Simulation summary

| crystal | symmetry | method | result |
|---|---|---|---|
| La6Sn2ON | Fm-3m | r²SCAN+rVV10 | n(Sn 5p) per atom summed over filled states 2.9; mean energy of the filled tin 5p states measured from the Fermi level -2.09 eV; n(O 2p) per atom summed over filled states 4.7; mean energy of the filled oxygen 2p states measured from the Fermi level -5.48 eV; n(N 2p) per atom summed over filled states 3.8; mean energy of the filled nitrogen 2p states measured from the Fermi level -3.37 eV |
| La2CoNiC | P4/mmm | DFT-r2SCAN | total magnetic moment per atom 0.00 μB per atom |
| AgZnFeF6 | P-31c | r²SCAN+U shifted to the HSE06 gap | photon energy at which the direct absorption coefficient reaches 1 μm⁻¹ 3.33 eV; calculated E_onset − E_g 0.01 eV; photon energy at which the direct absorption coefficient reaches 10 μm⁻¹ 3.39 eV; absorption coefficient at 589 nm from direct transitions 0.00 per μm; maximum theoretical PV efficiency for a 0.5-micrometer-thick absorber (direct absorption only) 1.5 % |
| La4GaBiN | Cmcm | r²SCAN+rVV10 | nitrogen 2p density of states at the Fermi energy per eV per nitrogen atom 0.086 |
| inverse perovskite LiSrH3 | Pm-3m | DFT-r2SCAN | V_zz at the Li nucleus 0.00 ×10²¹ V/m²; V_zz at the Sr nucleus 0.00 ×10²¹ V/m²; V_zz at the H nucleus 0.174 ×10²¹ V/m²; H-site field-gradient asymmetry parameter 0.00; magnitude of C_Q(H) 0.012 MHz; position of the highest-frequency peak in the hydrogen NQR spectrum 0.009 MHz |
| C24H23NO5S | P1 | r²SCAN+rVV10 | n(C 2p) per atom summed over filled states 2.7; centre of gravity of the occupied C 2p states with respect to the top of the valence band -5.09 eV; n(H 1s) per atom summed over filled states 0.7; centre of gravity of the occupied H 1s states with respect to the top of the valence band -5.87 eV; n(O 2p) per atom summed over filled states 4.5; centre of gravity of the occupied O 2p states with respect to the top of the valence band -4.19 eV |
| AuSeO3 | P-1 | r²SCAN+rVV10 | in-plane effective electron mass m*_e,∥ 2.2 m0; electron DOS mass m_de 3.6 m0; N_C (300 K) 1.7e+20 per cm³; energy separation between the two lowest conduction bands 2.21 eV; hole mass 2.5 m0; hole mass m_h along the layers 4.5 m0 |
| Bi4InS7 | Cm | r²SCAN+rVV10 | ⟨V_Bader⟩(Bi) 22.9 Å³; ⟨V_Bader⟩(In) 16.3 Å³; ⟨V_Bader⟩(S) 27.0 Å³ |